Simulation summary

formula & symmetry & case & theory & remark & result \\
\hline
α-Al2O3 & R-3c, #167 & silicon-for-aluminum substitution, net spin 1 μB at charge 0 and 0 μB at charge -1, in a metastable form at charge -1 & HISS & one charge is never the lowest (negative U) & total mass-weighted distortion ΔQ (0/-1) 1.80 amu^½ Å; maximum displacement of any atom between the q = 0 and q = -1 geometries 0.18 Å \\
AlN & - & gold-for-aluminum substitution, net spin 3 μB at charge +1 and 2 μB at charge 0 & DD-r2SCAN & - & total mass-weighted distortion ΔQ (+1/0) 2.24 amu^½ Å; maximum displacement of any atom between the q = +1 and q = 0 geometries 0.14 Å \\
4H-SiC & - & complex formed by a boron-for-carbon substitution and a vacant silicon site, on the hexagonal site of Si and the quasi-cubic site of C, net spin 1 μB at charge +2 and 0 μB at charge +1, in a metastable form at charge +1 & DD-r2SCAN & it has rearranged away from the named sites; a lower state was found; one charge is never the lowest (negative U); the same atoms are lower as another defect & total mass-weighted distortion ΔQ (+2/+1) 0.90 amu^½ Å; maximum displacement of any atom between the q = +2 and q = +1 geometries 0.09 Å \\
zinc-blende Si0.5Ge0.5 & F-43m, #216 & complex formed by a vacant silicon site and oxygen in an interstitial position, an ordered alloy, net spin 0 μB at charge 0 and 1 μB at charge -1 & DD-r2SCAN & the same atoms are lower as another defect & total mass-weighted distortion ΔQ (0/-1) 2.12 amu^½ Å; maximum displacement of any atom between the q = 0 and q = -1 geometries 0.11 Å \\